Simulation summary

formula; space group; system; theory; remark; result
Al2AsSb; P-4m2, tetragonal; +2% strain along [110], no Poisson relaxation; PET-MAD-S 1.6 (machine-learned potential); without LO-TO splitting; highest zone-center phonon 350 cm-1
In4GaAlN6; P3m1, trigonal; -1% uniaxial deformation along [11-20]; DFT (PBE); -; hole mass (harmonic mean over directions) 0.170 m_e
Hg2PbP2; P-4m2, tetragonal; -; PET-MAD-S 1.6 (machine-learned potential); -; bulk modulus 65 GPa
ScIn3O6; R3, rhombohedral; -; MACE-MPA-0+D3(BJ) (machine-learned potential); -; volume 13 Å³/atom
ZrHf7Si8; Pmmm; at 8 GPa; DFT (PBEsol); -; volume 16 Å³/atom
Sr3Fe4Al4; I-43m; -; DFT (PBE); -; largest spin moment on one atom 1.890 μB
CaTiO2Se; P3m1; -; MACE-MPA-0 (machine-learned potential); -; lowest optical phonon at the zone centre (negative if imaginary) 144.2 cm⁻¹
ScLuO3; P3m1; +2.4% biaxial strain in the (0001) plane; hybrid DFT (HSE06); -; calculated smallest direct gap 5.778 eV